First-principles data

[r2SCAN+rVV10] Ge(111) surface with each topmost Ge atom bonded to one H atom, etch step (*Ge)SiH2Cl + HF(g) + H2O(g) → *GeH + H2O(g) + SiH2ClF(g) (HF breaking the last Si-Ge back bond, with H2O as the proton's relay), cell area 1.25 nm²: length of the newly formed Ge–H bond in the product = 1.54 angstrom